r2SCAN predicts that MgMnO8Rh4 (space group F-43m, No. 216) (remark: doubtful: it includes the strain energy of another functional's geometry) has an energy of mixing from MgRh2O4 and MnRh2O4 in the Fd-3m structure of 0.441 meV/atom.